Within r2SCAN + spin-orbit coupling, Na3P3O9·6H2O (P-1) is found to have a valence spin splitting of 0.00 meV, a valence spin splitting coefficient α of 0.00 eV Å, a conduction spin splitting of 0.00 meV and a conduction spin splitting coefficient α of 0.00 eV Å.
Ag2BaSe3SiTe (Cm) was studied in r2SCAN + spin-orbit coupling, where its valence spin splitting equals 4 meV, its valence spin splitting coefficient α equals 0.15 eV Å, its conduction spin splitting equals 0.00 meV and its conduction spin splitting coefficient α equals 0.08 eV Å.
Within r2SCAN + spin-orbit coupling, AuInS2 (Pccm) is found to have a valence spin splitting of 0.00 meV, a valence spin splitting coefficient α of 0.00 eV Å, a conduction spin splitting of 0.00 meV and a conduction spin splitting coefficient α of 0.00 eV Å.
Within r2SCAN + spin-orbit coupling, C8H7FO2 (P2_1/c) is found to have a valence spin splitting of 0.00 meV, a valence spin splitting coefficient α of 0.00 eV Å, a conduction spin splitting of 0.00 meV and a conduction spin splitting coefficient α of 0.00 eV Å.
Within r2SCAN + spin-orbit coupling, Ba2H3Cl (P-3m1) is found to have a valence spin splitting of 0.00 meV, a valence spin splitting coefficient α of 0.00 eV Å, a conduction spin splitting of 0.00 meV and a conduction spin splitting coefficient α of 0.00 eV Å.
Within r2SCAN + spin-orbit coupling, F5Fr2Sc (P4/mmm) is found to have a valence spin splitting of 0.00 meV, a valence spin splitting coefficient α of 0.00 eV Å, a conduction spin splitting of 0.00 meV and a conduction spin splitting coefficient α of 0.00 eV Å.
CeMgNSb (P4/nmm) was studied in r2SCAN + spin-orbit coupling, where its valence spin splitting equals 0.00 meV, its valence spin splitting coefficient α equals 0.00 eV Å, its conduction spin splitting equals 0.00 meV and its conduction spin splitting coefficient α equals 0.00 eV Å.
Within r2SCAN + spin-orbit coupling, MoSe4Te2W2 (P3m1) is found to have a valence spin splitting of 410 meV and a conduction spin splitting of 19 meV.
Within r2SCAN + spin-orbit coupling, lutetia (Lu2O3) (R-3c) is found to have a valence spin splitting of 0.00 meV, a valence spin splitting coefficient α of 0.00 eV Å, a conduction spin splitting of 0.00 meV and a conduction spin splitting coefficient α of 0.00 eV Å.
C6H5N3O3 (P2_1/c) was studied in r2SCAN + spin-orbit coupling, where its valence spin splitting equals 0.00 meV, its valence spin splitting coefficient α equals 0.00 eV Å, its conduction spin splitting equals 0.00 meV and its conduction spin splitting coefficient α equals 0.00 eV Å.
Within r2SCAN + spin-orbit coupling, C16H10AgF6N4O2Sb (P-1) is found to have a valence spin splitting of 0.00 meV, a valence spin splitting coefficient α of 0.00 eV Å, a conduction spin splitting of 0.00 meV and a conduction spin splitting coefficient α of 0.00 eV Å.
C8H14O10 (P2_1/c) was studied in r2SCAN + spin-orbit coupling, where its valence spin splitting equals 0.00 meV, its valence spin splitting coefficient α equals 0.00 eV Å, its conduction spin splitting equals 0.00 meV and its conduction spin splitting coefficient α equals 0.00 eV Å.
K4O8ScY3 (R-3m) was studied in r2SCAN + spin-orbit coupling, where its valence spin splitting equals 0.00 meV, its valence spin splitting coefficient α equals 0.00 eV Å, its conduction spin splitting equals 0.00 meV and its conduction spin splitting coefficient α equals 0.00 eV Å.
rubidium tetrafluoroberyllate (Rb2BeF4) (Pnma) was studied in r2SCAN + spin-orbit coupling, where its valence spin splitting equals 0.00 meV, its valence spin splitting coefficient α equals 0.00 eV Å, its conduction spin splitting equals 0.00 meV and its conduction spin splitting coefficient α equals 0.00 eV Å.
C24H26N6O4 (P-1) was studied in r2SCAN + spin-orbit coupling, where its valence spin splitting equals 0.00 meV, its valence spin splitting coefficient α equals 0.00 eV Å, its conduction spin splitting equals 0.00 meV and its conduction spin splitting coefficient α equals 0.00 eV Å.
LuO8Se2Tl (P-3m1) was studied in r2SCAN + spin-orbit coupling, where its valence spin splitting equals 0.00 meV, its valence spin splitting coefficient α equals 0.00 eV Å, its conduction spin splitting equals 0.00 meV and its conduction spin splitting coefficient α equals 0.00 eV Å.
Br2ITl (R-3m) was studied in r2SCAN + spin-orbit coupling, where its valence spin splitting equals 0.00 meV, its valence spin splitting coefficient α equals 0.00 eV Å, its conduction spin splitting equals 0.00 meV and its conduction spin splitting coefficient α equals 0.00 eV Å.
Br6CeKNa (P4_2nm) was studied in r2SCAN + spin-orbit coupling, where its valence spin splitting equals 0.00 meV and its conduction spin splitting equals 1 meV.
2H-BaNiO3 (P63/mmc) was studied in r2SCAN + spin-orbit coupling, where its valence spin splitting equals 0.00 meV, its valence spin splitting coefficient α equals 0.00 eV Å, its conduction spin splitting equals 0.00 meV and its conduction spin splitting coefficient α equals 0.00 eV Å.
Within r2SCAN + spin-orbit coupling, SbAsO4 (C2/c) is found to have a valence spin splitting of 0.00 meV, a valence spin splitting coefficient α of 0.00 eV Å, a conduction spin splitting of 0.00 meV and a conduction spin splitting coefficient α of 0.00 eV Å.
Within r2SCAN + spin-orbit coupling, Be2F6KLi (C2/c) is found to have a valence spin splitting of 0.00 meV, a valence spin splitting coefficient α of 0.00 eV Å, a conduction spin splitting of 0.00 meV and a conduction spin splitting coefficient α of 0.00 eV Å.
BiF7Rb2 (C2/c) was studied in r2SCAN + spin-orbit coupling, where its valence spin splitting equals 0.00 meV, its valence spin splitting coefficient α equals 0.00 eV Å, its conduction spin splitting equals 0.00 meV and its conduction spin splitting coefficient α equals 0.00 eV Å.
Within r2SCAN + spin-orbit coupling, Hf2MoO12P2 (Pbcn) is found to have a valence spin splitting of 0.00 meV, a valence spin splitting coefficient α of 0.00 eV Å, a conduction spin splitting of 0.00 meV and a conduction spin splitting coefficient α of 0.00 eV Å.
B4BaO12Sb2 (C2/c) was studied in r2SCAN + spin-orbit coupling, where its valence spin splitting equals 0.00 meV, its valence spin splitting coefficient α equals 0.00 eV Å, its conduction spin splitting equals 0.00 meV and its conduction spin splitting coefficient α equals 0.00 eV Å.
Within r2SCAN + spin-orbit coupling, C10H10S8 (P-1) is found to have a valence spin splitting of 0.00 meV, a valence spin splitting coefficient α of 0.00 eV Å, a conduction spin splitting of 0.00 meV and a conduction spin splitting coefficient α of 0.00 eV Å.
IK2N3 (P4/mbm) was studied in r2SCAN + spin-orbit coupling, where its valence spin splitting equals 0.00 meV, its valence spin splitting coefficient α equals 0.00 eV Å, its conduction spin splitting equals 0.00 meV and its conduction spin splitting coefficient α equals 0.00 eV Å.
Within r2SCAN + spin-orbit coupling, tin tetraiodide (SnI4) (P-43m) is found to have a valence spin splitting of 0.00 meV and a conduction spin splitting of 0.00 meV.
Within r2SCAN + spin-orbit coupling, AuS2Sb (C2/c) is found to have a valence spin splitting of 0.00 meV, a valence spin splitting coefficient α of 0.00 eV Å, a conduction spin splitting of 0.00 meV and a conduction spin splitting coefficient α of 0.00 eV Å.
Ag2As3La2 (C2/m) was studied in r2SCAN + spin-orbit coupling, where its valence spin splitting equals 0.00 meV, its valence spin splitting coefficient α equals 0.00 eV Å, its conduction spin splitting equals 0.00 meV and its conduction spin splitting coefficient α equals 0.00 eV Å.
lithium monophosphide (LiP) (P2_12_12_1) was studied in r2SCAN + spin-orbit coupling, where its valence spin splitting equals 7 meV and its conduction spin splitting equals 5 meV.
Within r2SCAN + spin-orbit coupling, Cl10Rb4Sn3 (I4/mmm) is found to have a valence spin splitting of 0.00 meV, a valence spin splitting coefficient α of 0.00 eV Å, a conduction spin splitting of 0.00 meV and a conduction spin splitting coefficient α of 0.00 eV Å.
BaSrZnSe3 (Pnma) was studied in r2SCAN + spin-orbit coupling, where its valence spin splitting equals 0.00 meV, its valence spin splitting coefficient α equals 0.00 eV Å, its conduction spin splitting equals 0.00 meV and its conduction spin splitting coefficient α equals 0.00 eV Å.